First-principles data

compound, method, shortest bond from adsorbate Mo to surface Mo [Å], shortest bond from adsorbate C to surface Mo [Å], longest C-C bond length within the adsorbate [Å], longest Mo-C bond length within the adsorbate [Å]
Mo(c-CCHCHCHCHCH)(C6H6) adsorbate on the (321) facet of Mo, rev-vdW-DF2, 2.58, 2.20, 1.51, 2.63